optB88-vdW//rev-vdW-DF2 run on Ti(CH3CH(CH3)O)3 adsorbed on N/Ti-terminated TiN(100) (remark: the same calculation in rev-vdW-DF2 missed its lab check) finished: formation energy (against Ti(s), CH4(g), H2O(g) and H2(g)) = 0.15 eV
B3LYP-D4/C-PCM with no outer waters run on [Si(C₆H₄O₂)₂(OH)]⁻ anion in water, trigonal bipyramidal, singlet, ligand bound by 4 phenolic O; ligand, in any protonation state: catecholate finished: shortest bond length from Si to the ligand's phenolic O = 1.718 Å, longest bond length from Si to the ligand's phenolic O = 1.790 Å, bond length from Si to hydroxide = 1.668 Å
DD-r2SCAN run on monoclinic HfO₂, Va_{Hf}, net spin 0 μB at charge 0 and 1 μB at charge -1 (remark: a lower electronic state was found; such values missed their lab check) finished: relaxation energy (charge 0, from the geometry of charge -1) = 2.53 eV, relaxation energy (charge -1, from the geometry of charge 0) = 4.17 eV
r2SCAN meta-GGA run on self-trapped holes (a peroxide at charge +2) in amorphous In-Ga-Zn oxide (In:Ga:Zn = 2:1:3), on atoms within a few Å of an O site at the top of the valence band, originally bonded to Zn at 1.88 Å, Zn at 1.91 Å, Zn at 1.93 Å, Zn at 1.99 Å (remark: a learned potential made the glass; not checked against measurements, and a related check on crystals missed; one site in one model; the holes would rather be in the valence band) finished: transition level below conduction band (+2/0) = 1.15 eV, transition level above valence band (+2/0) = -0.14 eV
HSE06 on r2SCAN geometries run on amorphous multicomponent oxide with In, Ga and Zn cations in a mole ratio of 1:3:6, Ga atom (bonded to 4 O at 1.79 to 1.89 Å), defect-free, quenched sample 3 (remark: such values missed their lab check; a learned potential made the glass) finished: quadrupole coupling C_Q of ⁷¹Ga = -16.4 MHz
r2SCAN+rVV10 run on siloxane-bridged α-quartz SiO₂(0001) with 1.4 HBr/nm² adsorbed on the bare surface, 1.44 nm² cell (remark: a rebuilt layer, which a real surface needn't reach; from a provisional projection) finished: mean Br-Si ICOHP (added Br bonded to 1 Si) = -7.65 eV, mean Br-Si bond order ICOBI (added Br bonded to 1 Si) = 0.97
r2SCAN meta-GGA run on amorphous multicomponent oxide with In, Ga and Zn cations in a mole ratio of 1:1:4, O atom (bonded to 1 Ga and 3 Zn; 3.95 Å from the defect) at interstitial H (charge -1; as a hydroxyl; nearest metals In at 2.5 Å, Zn at 2.7 Å, Zn at 2.7 Å, Zn at 2.7 Å and Zn at 2.7 Å) (remark: such values missed their lab check; a learned potential made the glass; metals trap two of the electrons, and in HSE06 such forms are almost never as stable as charge +1; includes a lasting rearrangement of the glass) finished: quadrupole coupling C_Q of ¹⁷O = 1.35 MHz, field-gradient asymmetry η = 0.57
PBEsol + Boltzmann transport with a constant mean free path run on Lu₅In₃ intermetallic (space group #193), r2SCAN structure (remark: not checked against measurements; a lower, magnetic state may exist) finished: transverse orbital magnetoresistance Δρ/ρ (averaged over three axes, with field times mean free path at 100 T nm) = 4.4 %, transverse orbital magnetoresistance Δρ/ρ (averaged over three axes, with field times mean free path at 1000 T nm) = 100 %, longitudinal orbital magnetoresistance Δρ/ρ (averaged over three axes, with field times mean free path at 100 T nm) = 1.8 %, longitudinal orbital magnetoresistance Δρ/ρ (averaged over three axes, with field times mean free path at 1000 T nm) = 27 %
transition-state theory on HSE06-D3(BJ)//r2SCAN+rVV10 run on AlN(0001), with NH2 on three in four of the top Al atoms and NH3 on the rest, bis(ethylcyclopentadienyl)ruthenium adsorbed, 1.00 nm² cell, gas at 10 Pa (remark: not checked against measurements; crowded by its periodic images; the polar slab has an unscreened field) finished: log10 of the equilibrium fractional coverage by the intact molecule, ignoring reactions (250 °C) = -6.0
HSE06 hybrid DFT run on an N vacancy near the interface of Si3N4 on the polar faces of Al0.25Ga0.75N, 5.3 Å into the amorphous Si3N4 from interface 2, the N face, (000-1), of Al0.25Ga0.75N against Si3N4, at a site bonded to 3 Si (remark: one site in one model; includes a wider rearrangement of the stack; this method missed its lab check) finished: transition level above valence band of Al0.25Ga0.75N (+1/-1) = 3.72 eV, transition level below conduction band of Al0.25Ga0.75N (+1/-1) = 0.01 eV, transition level above valence band of amorphous Si3N4 (+1/-1) = 3.01 eV, transition level below conduction band of amorphous Si3N4 (+1/-1) = 1.43 eV
HSE06-D3(BJ)//r2SCAN+rVV10 run on Si(100)-(2×1), with one Cl on each dimer atom, full inhibitor layer of aniline (bound by aniline + Cl* → C6H6N* + HCl), 1.18 nm² cell, 3.4 molecules per nm² (remark: r2SCAN+rVV10 missed its lab check on layers' densities and losses; this layer may not form) finished: mean reaction energy per molecule = 0.13 eV, reaction energy of putting back the most weakly held molecule = -0.06 eV
r2SCAN meta-GGA run on F_i defect in amorphous In-Ga-Zn oxide, cation ratio In:Ga:Zn = 3:1:2, at a site where it rests at charge -1 as a fluoride ion, with F bonded to Zn at 2.02 Å, Zn at 2.07 Å, In at 2.31 Å, Fermi level at the conduction band minimum, against ½F2 (remark: a learned potential made the glass; not checked against measurements; one site in one model) finished: formation energy (charge -1) = -2.96 eV